Simulation summary

According to r2SCAN+rVV10, Sr2ZnAs2 [P-6m2, No. 187] has a real part of the dielectric function at 633 nm of 9.1 and an ε″(633 nm) of 6.9.
According to r2SCAN, Ca2Ir4Ga3Ge [P-4m2, No. 115] has a real part of the dielectric function at 633 nm of -2.3 and an ε″(633 nm) of 24.